With PBEsol, we obtain for a 2D slab of In2Sb6Se6TeS5 a ΔE_mix vs. isostructural 2D InSb3Se3Te3 and 2D InSb3Se3S3 of 19.75 meV atom⁻¹.